Computed values

r2SCAN+rVV10 gives Gd,F-codoped monoclinic HfO$_2$ (P21/c) with Gd on 3.12% of cation sites and F on 1.56% of anion sites (no applied stress, one SQS realization with cell contents Hf$_{31}$GdO$_{63}$F) a monoclinic angle of 99.2 deg and a cell volume normalized per cation site of 34.50 Å³.
HSE06 on r2SCAN+rVV10 geometries gives polar orthorhombic (Pca21) Hf$_{0.5}$Zr$_{0.5}$O$_2$ (in-plane lattice fixed to the polar phase's (001) plane at -1% biaxial strain, most stable orientation of this phase, one Hf$_{16}$Zr$_{16}$O$_{64}$ special quasirandom structure) (remark: not checked against measurements) a calculated band-gap energy of 5.7 eV.
r2SCAN+rVV10 gives the reaction MoO2Cl2 → MoOCl2* + O* on CoSi$_2$(111) (bare, Si-Co-Si termination) (simulation cell cross-section 1.10 nm²) (remark: not checked against measurements; other bonds change too) a ΔE$_{rxn}$ (separated reactants → adsorbed products) of -2.94 eV.
LC-ωPBE-D3(BJ)/SMD//B3LYP-D4 predicts that H$_3$PO$_4$-assisted hydrolysis of the Si–O bond in the SiO$_2$ cluster model SiF$_3$-OSiH$_3$ in aqueous solution (with 3 extra explicit water molecules and 1 M etchant, via an associative route) (remark: this method missed its lab check; the change with temperature is unreliable) has a log10 of the per-bond transition state theory rate in s⁻¹ at 80 °C in 1 M etchant of 3.8 and a log10 of the per-bond transition state theory rate in s⁻¹ at 160 °C in 1 M etchant of 3.6.
r2SCAN gives cubic NaCl-structured GaN with anion-site O (6.25% of anion sites) compensated by cation-site vacancies (2.08% of cation sites) (fully relaxed Ga$_{47}$N$_{45}$O$_3$ supercell) (remark: the same calculation in r2SCAN+rVV10 missed its lab check) an energy relative to the wurtzite phase of 884.8 meV per formula unit.
PBEsol gives the coincidence interface of Ir(111) with Si-terminated 3C-SiC(111) (periodic interface cell with 4:3 surface cells, 30° between the lattices, SiC strain 1.9% × 1.9%) (remark: not checked against measurements; an idealized interface; its electronic or magnetic state is unsure) a W$_{sep}$ for cleavage within the Ir, interfacial Ir layer left on the interface of 4.83 J/m².
r2SCAN ΔSCF gives Y$_{Ca}$ in fluorite CaF$_2$ (charge +1, atom: Ca with 8 F at 2.33 to 2.42 Å, 3.9 Å from the defect) (remark: such values missed their lab check, which had only other elements) a Ca 2p core-electron binding energy shift (ΔCEBE) relative to the pristine lattice of 0.52 eV, a Ca 2p initial-state CLS vs. defect-free bulk of 0.52 eV and a final-state relaxation contribution to the Ca 2p BE shift from the perfect-lattice value of 0.00 eV.
transition-state theory on r2SCAN+rVV10 gives the reaction Mo(MeCp)(CO)2(NO) → Mo(MeCp)(CO)(NO)* + CO (Mo(MeCp)(CO)2(NO) = dicarbonyl(methylcyclopentadienyl)(nitrosyl)molybdenum) at a full inhibitor layer of (dimethylamino)trimethylsilane (bound by SiMe3(NMe2) + H* → SiC3H9* + C2H7N; 2.7 per nm²) on amorphous Al2O3 with 7.2 OH per nm² (1.11 nm² cell, gas at 10 Pa) (remark: not checked against measurements; an unconfirmed saddle; one patch of a glass that a learned potential made; the slab has a lower form; with estimated vibrations) a log₁₀ of the net reaction rate per surface site (s⁻¹) at 150 °C, side reactions ignored of -25.8, a log₁₀ of the net reaction rate per surface site (s⁻¹) at 250 °C, side reactions ignored of -21.4 and a log₁₀ of the net reaction rate per surface site (s⁻¹) at 350 °C, side reactions ignored of -18.3.
DD-r2SCAN predicts that Pb$_{Zr}$ in monoclinic ZrO$_2$ (space group P2$_1$/c, #14) (lowest-energy configuration for each charge state) (remark: not checked against measurements) has a lowest principal value of the force dipole tensor at defect charge q = -2, Fermi level at the top of the valence band (positive when it dilates the crystal) of 13.5 eV, a middle eigenvalue of the elastic dipole tensor, charge state -2, E$_F$ at the valence band maximum (positive for lattice expansion) of 21.0 eV and a largest principal value of the elastic dipole tensor in charge state -2 with the Fermi level at the VBM (positive for lattice expansion) of 28.3 eV.
rev-vdW-DF2 predicts that solid In(Me)3 (molecular crystal, space group R3) has an average In-C bond distance of 2.199 Å, a shortest non-bonded C...H distance between molecules of 2.78 Å, a closest intermolecular H···H contact of 2.48 Å, a closest intermolecular C···C contact of 3.71 Å and a shortest non-bonded In...C distance between molecules of 2.96 Å.
harmonic transition-state theory on RPBE//rev-vdW-DF2 gives surface-mediated loss of the CH$_3$CH(CH$_3$)O ligand, Ti(CH$_3$CH(CH$_3$)O)* → Ti* + CH$_3$CH(CH$_3$)O*, on N/Ti-terminated TiN(100) a base-10 logarithm of the forward reaction rate constant in s⁻¹ at 200 °C of -3.2, a base-10 logarithm of the forward reaction rate constant in s⁻¹ at 300 °C of -0.4, a base-10 logarithm of the forward reaction rate constant in s⁻¹ at 400 °C of 1.5 and a lg(k$_{rev}$/s⁻¹) at 300 °C, site-normalised, unit coverages of 9.7.
PBEsol predicts that Al$_{0.75}$Sc$_{0.25}$N (wurtzite), Zr content 6.25% of cation sites, compensating cation vacancies 2.08% of cation sites ((0001) film, -2% biaxial strain, one Al$_{32}$Sc$_{12}$Zr$_3$N$_{48}$ SQS, single-domain) (remark: not checked against measurements) has an elastic stiffness coefficient c11 (Voigt notation) of 300 GPa, an elastic stiffness coefficient c12 (Voigt notation) of 164 GPa, an elastic stiffness coefficient c13 (Voigt notation) of 129 GPa, an elastic stiffness coefficient c33 (Voigt notation) of 220 GPa and an elastic stiffness coefficient c44 (Voigt notation) of 85 GPa.